Computed values

[r2SCAN-D4//ωB97X-D3(BJ)] cleavage of the IrBr(CO)2–CO bond in gas-phase IrBr(CO)3 (remark: not checked against measurements): BDE(0 K) = 1.61 eV
[r2SCAN+rVV10] clean (0001) surface of ruthenium, reaction Ti(NMe2)4 → Ti(NMe2)3* + NMe2* (Ti(NMe2)4 = tetrakis(dimethylamido)titanium) at a full inhibitor layer of bis(dimethylamino)dimethylsilane (bound by SiMe2(NMe2)2 → SiC6H17N2* + ½ H2; 1.9 per nm²), less one molecule per cell,, A = 1.57 nm² per cell (remark: the inhibitors move aside, over an unknown barrier): Bader charge of the reacting Ru atom at the transition state = -0.07 e, Bader charge of the reacting Ti atom at the transition state = 1.85 e, Bader charge of the reacting N atom at the transition state = -1.13 e
[PBEsol on HSE06 geometries] bixbyite indium oxide, N–Si defect pair (N_O–Si_In), charge +1, spin 1/2, on the In site with 6 O at a mean 2.19 Å, about C1 symmetry, nucleus: Si with 4 O at 1.68 to 1.69 Å, part of the defect, 2.82 Å from the atom with the most spin (remark: this charge is never the stable one): atomic spin population (Voronoi partitioning) = -0.001 electrons
[HSE06] nitrided-SiO2/Si(001), Si dangling bond (backed by three Si, a model of the Pb1 centre) near the interface, 0.6 Å from interface 2 on the Si side (remark: one site in one model; one charge is only metastable; this method failed its lab check): (+1/0) charge transition level above the Si VBM = -0.12 eV, (+1/0) charge transition level below the CBM of Si = 1.24 eV, (+1/0) charge transition level above the a-SiO2 VBM = 3.65 eV, (+1/0) charge transition level below the CBM of amorphous SiO2 = 3.82 eV
[HSE06 on r2SCAN+rVV10 geometries] TiO2 in the α-PbO2 structure with 2 Ti replaced by Bi and 1 oxygen vacancy in a cell of 8 formula units, lowest-energy config. found, stress σ = 0, s.g. P1 (remark: not checked against measurements; the α-PbO2-type cell is probably only metastable; the α-PbO2-type cell is partly reconstructed; the α-PbO2-type cell's phonons weren't tested): calculated band gap = 3.6 eV
[HSE06 on r2SCAN geometries] InGaZnO4 in the amorphous state, O atom (bonded to 2 In and 2 Ga; 3.43 Å from the defect) at interstitial H (charge +1; as a hydroxyl; nearest metals In at 2.5 Å, Ga at 2.6 Å, Ga at 2.7 Å, Zn at 2.7 Å and In at 3.0 Å) (remark: such values missed their lab check; a learned potential made the glass): ¹⁷O quadrupole coupling C_Q (eQV_zz/h) = -2.30 MHz
[rev-vdW-DF2] HN(CH3)2 on Si-terminated RhSi(011) (MnP prototype, axes b < a < c) (remark: this method missed its lab check on binding energies): adsorption free energy in the harmonic approximation at 200 °C and 10 Pa = -0.29 eV, adsorption free energy in the harmonic approximation at 300 °C and 10 Pa = -0.04 eV, adsorption free energy in the harmonic approximation at 400 °C and 10 Pa = 0.21 eV
[PBE0-D3(BJ)//ωB97X-D3(BJ)] the gas-phase dissociation SiEtF3 → SiEtF2 + F (remark: not checked against measurements): BDE(0 K) = 6.76 eV
[B3LYP-D4/C-PCM] breaking of the Y-O bond by HCl(aq) in yttrium silicate modeled as the cluster Y(OH)2(H2O)-OSi(OH)3, 1 M pre-complexed etchant, +3 explicit H2O, new metal-ligand bond forms first (remark: this method missed its lab check; the metal has fewer neighbors than in many solids, so may react far more easily than its film; the metal may hold too few waters; ωB97M-V's barriers on metals are below measured ones; forms with a further bridge, which can be much lower, were left out): free energy difference at 25 °C between the two points that fix the ωB97M-V barrier (upper minus lower) = 40.6 kJ/mol
[LAK on r2SCAN geometries] amorphous In-Ga-Zn oxide (In:Ga:Zn = 2:1:2), Zn atom (bonded to 4 O; 3.83 Å from the defect) at an O vacancy (charge +2; the missing O was bonded to 3 In; nearest metals In at 2.5 Å, In at 2.5 Å, In at 2.5 Å, In at 3.3 Å and Zn at 3.4 Å) (remark: such values missed their lab check; a learned potential made the glass; includes a lasting rearrangement of the glass): zinc-67 quadrupolar coupling C_Q = -24.6 MHz
[B2GP-PLYP-D3(BJ)//ωB97X-D3(BJ)] gas-phase dissociative ionization e⁻ + HfCpMe2 → HfCpMe + CH3⁺ + 2 e⁻ (remark: not checked against measurements): minimum energy thermochemically required for the reaction at 0 K = 12.90 eV
[r2SCAN+rVV10] bare W(110), bis(ethylcyclopentadienyl)ruthenium adsorbed on a full inhibitor layer of 3-hexyne (bound by hexyne → C6H9* + ½ H2; 3.4 per nm²), less one molecule per cell,, 1.48 nm² cell (remark: not checked against measurements): molecular adsorption energy (negative if bound) = -0.89 eV
[r2SCAN] palladium silicide (P-62m, No. 189), migration of the N interstitial, at the highest saddle for diffusion along [001], N next to 1 Si and 2 Pd, host Si displaced off the lattice sites: d_min(N-Si) = 1.66 Å, d_min(N-Pd) = 2.12 Å, distance from N to the nearest ideal Si lattice site (vacant) = 1.12 Å
[r2SCAN+rVV10] free-standing wurtzite (P6_3mc) GaN(0001) slab with 4 cation layers, 2×2 slab, F⁻ on the positive side and H⁺ on the negative side, each at a coverage of 3 per 35 Å² (remark: the same calculation in HSE06 missed its lab check; sensitive to the arrangement of H; the k-mesh can miss a band edge): ionisation potential from the bulk valence band maximum at the positively polarised face = 7.56 eV, IE from the bulk valence band edge (P⁻ face) = 4.35 eV
[HSE06 (relaxed in HSE06)] interstitial F in a non-crystalline In-Ga-Zn mixed oxide (In:Ga:Zn = 3:2:1 by moles of metal), site where it relaxes to a fluoride ion in the -1 charge state, F coordinated to Ga (1.91 Å) and In (2.49 Å), Fermi level at the CBM, relative to ½F2 (remark: a learned potential made the glass; not checked against measurements; one site in one model): E_f (q = -1) = -3.38 eV
[ωB97M-V//r2SCAN+rVV10] SiOCH model surface of methylated a-SiO2 (2.8 Si-CH3/nm², 1.4 OH/nm²), tricarbonyl(1,3-cyclohexadiene)ruthenium adsorbed on a full inhibitor layer of (dimethylamino)trimethylsilane (bound by SiMe3(NMe2) + H* → SiC3H9* + C2H7N; 0.7 per nm²), A = 1.45 nm² per cell (remark: not checked against measurements; one patch of a glass that a learned potential made; the slab may have a lower form): molecular adsorption energy (negative if bound) = -0.70 eV